CaPbF4 (P4/mmm); HSE06; theoretical Eg 5.81 eV
RhCu2In (P4/mmm), -1.2% uniaxial strain along [001]; r²SCAN; atomic volume 14.1 A^3/atom
silicon carbide (Ama2); AM05 (remark: doubtful: it includes the strain energy of another functional's geometry); formation energy per atom 0.73 eV/atom; vs lab value: SiC (cubic, F-43m): formation enthalpy -66.9 kJ/mol (298 K)
VTaNbC3 (P4mm); LDA; DOS within ~0.4 eV of EF 0.442 states/eV per atom